transition-state theory on rev-vdW-DF2//r2SCAN+rVV10 run on amorphous HfO2 surface bearing 6.7 OH groups per nm², tetrakis(dimethylamido)hafnium adsorbed on a full inhibitor layer of 1-hexyne (bound by BuCCH + OH* → C6H9* + H2O; 5.0 per nm²), less one molecule per cell,, 1.19 nm² of surface per supercell (remark: not checked against measurements; one patch of a glass that a learned potential made; with estimated vibrations) finished: log10 k_des (k_des in s⁻¹) for desorption of the intact molecule at 150 °C = 12.2